{"formula": "tungsten diboride (WB2)", "sg": "No. 65", "xc": "OFR2", "DOS within ~0.4 eV of E_F [states/eV per atom]": 0.446}
{"formula": "AlGa4P2Sb3", "sg": "No. 160", "xc": "r2SCAN", "D_calc [g cm⁻³]": 4.809, "mean nearest-neighbor separation [Å]": 2.479, "length of lattice vector a [Å]": 4.148, "lattice parameter c [Å]": 50.97, "avg. NN distance at the Sb site (4 neighbors) [Å]": 2.604}